Simulation summary

Mg3Ge2 (space group No. 96) was studied in r2SCAN meta-GGA, where its reflectance at 450 nm equals 65 %, its reflectance at 550 nm equals 64 %, its reflectance at 633 nm equals 63 % and its reflectance at 650 nm equals 63 %.

Within r2SCAN+rVV10, C7H8BrCuNO (space group No. 2) is found to have a single-crystal elastic constant C24 of 0.7 GPa, a single-crystal elastic constant C25 of 2.5 GPa, a single-crystal elastic constant C26 of -4.0 GPa, a single-crystal elastic constant C34 of -4.5 GPa, a single-crystal elastic constant C35 of -2.5 GPa and a single-crystal elastic constant C36 of 1.6 GPa.

Ga2PoSe4 (space group No. 87) was studied in HSE06 hybrid DFT, where its calculated band gap E_g equals 2.1 eV.

Y2FeSn4 (space group No. 38) was studied in r2SCAN meta-GGA, where its Fe-site V_zz equals -0.59 ×10²¹ V/m² and its iron electric field gradient (EFG) asymmetry parameter equals 0.64.

SrAu2Zn3 (space group No. 191) was studied in r2SCAN meta-GGA, where its reflectance at 450 nm equals 63 %, its reflectance at 550 nm equals 72 %, its reflectance at 633 nm equals 73 % and its reflectance at 650 nm equals 74 %.

Within r2SCAN meta-GGA, K2CeAs2O6 (space group No. 164) is found to have an effective hole mass parallel to the ab plane of 3.8 m_0 and a m_h* (∥ c) of 2.2 m_0.

MgAlGe (space group No. 62) was studied in r2SCAN meta-GGA (remark: metallic, and in good metals electrons carry most of the heat), where its Pugh's ductility index (B/G) equals 2.35, its longitudinal wave velocity equals 5.29 km s⁻¹, its transverse sound velocity equals 2.75 km s⁻¹, its average sound velocity equals 3.08 km s⁻¹, its T_D equals 348 K and its minimum lattice thermal conductivity equals 0.86 W/m·K.

Within r2SCAN+SOC, YNi4Rh (space group F-43m) is found to have a m_L(Y) with spins along the a direction of -0.003 μB, a m_L(Ni) with spins along the a direction of 0.043 μB and a m_L(Rh) with spins along the a direction of 0.077 μB.

Within r2SCAN+rVV10, Ag3Sb4Te8 (space group No. 12) is found to have a ⟨V_Bader⟩(Ag) of 20.8 Å3, a ⟨V_Bader⟩(Sb) of 25.0 Å3 and a ⟨V_Bader⟩(Te) of 34.2 Å3.

Within r2SCAN+U, KPuI4 (space group No. 36) is found to have a total magnetic moment per atom of 0.0 μB per atom.

Within r2SCAN meta-GGA, MoNi4Pt3 (space group Immm) is found to have an orbital-resolved DOS at E_F for Mo 4d (eV⁻¹ per Mo atom) of 1.49, an orbital-resolved DOS at E_F for Ni 3d (eV⁻¹ per Ni atom) of 1.50 and an orbital-resolved DOS at E_F for Pt 5d (eV⁻¹ per Pt atom) of 0.61.

Within r2SCAN meta-GGA, HfTaMo (space group I4mm) is found to have a ΔH_f of -0.1 eV atom⁻¹.

RbSb(PO4)2 (space group No. 147) was studied in r2SCAN meta-GGA, where its minimum P–O interatomic distance equals 1.48 angstrom, its minimum Sb–O interatomic distance equals 1.96 angstrom and its minimum Rb–O interatomic distance equals 3.02 angstrom.

Sr2GeSi2 (space group C2/m) was studied in r2SCAN meta-GGA, where its average interband ε₂ between 800 and 2500 nm equals 19.

Within r2SCAN meta-GGA, nickeline (NiAs) (space group P63/mmc) is found to have a lightness in the CIE L*a*b* color space of 83, a redness (a*) of -2, a CIELAB b* (+ yellow, − blue) of 18 and a C* of 18.

Within r2SCAN meta-GGA, VRuP (space group Pnma) is found to have a magnitude of the Ru quadrupole coupling constant of 23.6 MHz, a highest Ru NQR frequency of 6.92 MHz, a P-site V_zz of -1.97 ×10²¹ V/m² and a phosphorus electric field gradient (EFG) asymmetry parameter of 0.89.